V2N (P42/mnm) / r²SCAN-L / computed band gap: 0.00 eV
potassium manganese chloride (Pm-3m) / hybrid DFT (HSE06) / hole effective mass mh* harmonically averaged over directions: 1.069 m₀ / maximum site-projected spin moment: 4.575 μB; vs experiment: KMnCl3 (β, Pnma): ordered moment 3.78 μB (for Mn, spiral magnetic structure)